Computed values

compound; space group; system; theory; remark; result
Lu2Ni2Al; No. 71; (110) single crystal, in-plane transport perpendicular to [1-11], fully diffuse surface scattering (p = 0); r2SCAN + a Boltzmann size-effect model; "not checked against measurements; its bulk resistivity comes from a calculation that missed its lab check"; "295 K resistivity of a 5 nm-thick film 47.8 micro-ohm cm; 295 K resistivity of a 10 nm-thick film 37.8 micro-ohm cm; 295 K resistivity of a 20 nm-thick film 32.5 micro-ohm cm"
amorphous GaZnO_x (Ga/Zn = 1/1); -; "O atom (bonded to 2 Ga and 1 Zn; 3.42 Å from the defect) at an O vacancy (charge +2; the missing O was bonded to 2 Ga and 1 Zn; nearest metals Ga at 3.0 Å, Zn at 3.0 Å, Ga at 3.0 Å, Ga at 3.0 Å and Ga at 3.7 Å)"; HSE06 on r2SCAN geometries; "such values missed their lab check; a learned potential made the glass; includes a lasting rearrangement of the glass"; C_Q (e²qQ/h) of ¹⁷O 6.75 MHz